First-principles data

* As₃Sc₈SeTe₃ (R3̄m, No. 166), neutral Te vacancy, 30-atom cell: DFT (PBEsol) density of electronic states g(E) within roughly 0.4 eV on either side of the Fermi level 0.586 states/eV per atom
* Y₃ScO₆ (yttrium scandium oxide) (R3̄, No. 148), Sc-site K (site 1 of 2), 1 in 4: DFT (r2SCAN) energy of substitution 11.6 eV
* Ca3IrSn3 (C2/m), (110) surface, 8.4 Å film: hybrid DFT (HSE06) density of electronic states g(E) within roughly 0.2 eV on either side of the Fermi level 0.296 states/eV per atom
* PSi (R3̄m, No. 166), sheet, 2 layers: HSE06+D3 IP 5.9 eV
* Nb2CuSi2 (Immm), (100) surface, 12.8 Å film: BEEF-vdW density of electronic states g(E) within roughly 0.2 eV on either side of the Fermi level 0.504 states/eV per atom
* (010) Br₅SbSr₄ surface (C2/m, No. 12), 9.2 Å film: DFT (r2SCAN) IP 3.8 eV
* TiTaNb₃ intermetallic (P1̄, No. 2): optB88-vdW density of electronic states g(E) within roughly 0.4 eV on either side of the Fermi level 1.445 states/eV per atom
* ZrPdIn₂ intermetallic (P4/mmm, No. 123), neutral In on the Pd site, 32-atom cell: DFT (PBEsol) density of electronic states g(E) within roughly 0.4 eV on either side of the Fermi level 0.410 states/eV per atom
* RuTlF₆ (ruthenium thallium fluoride) (R3̄m, No. 166), (112̄0) surface plane, 11.6 Å film: SevenNet-0 (machine-learned potential) surface formation energy 0.1 J/m2
* ordered Mg₀.₅Hg₁.₅OS (C2, No. 5): hybrid DFT (HSE06) average volume per atom 20 Å³/atom
* SnGe3O8 (C2/m), neutral O vacancy (site 2 of 3), 36-atom cell, from the pure elements: DFT (PBEsol) E_f 3.8 eV
* BMg₃N₃ (P6₃/mmc, No. 194), Mg-site Mn (3-fold site), 1 in 24: PBEsol+SOC net spin magnetisation per cell 4.935 Bohr magnetons, maximum site-projected spin moment 4.094 Bohr magnetons, largest absolute orbital contribution to an atom's magnetic moment 0.038 Bohr magnetons
* In₂Al₅As₇ (indium aluminum arsenide) (Cm, No. 8): DFT (r2SCAN) lattice constant a 13.58 angstrom, length of lattice vector b 4.096 angstrom, lattice parameter c 12.29 angstrom
* VRuAg₂ intermetallic (P4/nmm, No. 129): SCAN+rVV10 (remark: doubtful: it includes the strain energy of another functional's geometry) formation enthalpy -0.1 eV atom⁻¹
* PtPd₂Au intermetallic (R3̄m, No. 166), (101̄0) surface plane, 8.0 Å film: DFT (r2SCAN) mean nearest-neighbor separation 2.717 angstrom, slab thickness between the outermost nuclei 7.347 angstrom, shortest interatomic distance 2.626 angstrom
* RbTiSe₂ (rubidium titanium selenide) (C2/c, No. 15), (001) surface plane, 8.3 Å film: r2SCAN+rVV10 maximum site-projected spin moment 0.837 Bohr magnetons